Calculated properties

| crystal | symmetry | method | remark | ΔE_mix vs. Cc Cu₂ZnSiS₃Te and Cc Cu₂ZnSiS₃Se [meV/atom] |
|---|---|---|---|---|
| Cu₄Zn₂Si₂S₆TeSe | Pm | optB88-vdW | doubtful: it includes the strain energy of another functional's geometry | 0.014 |